DFT results

PET-OMat-S (machine-learned potential) run on In3Zn2 in No. 194, Cd_In defect (10-fold site), 1 in 18 finished: ΔE_sub = 0.04 eV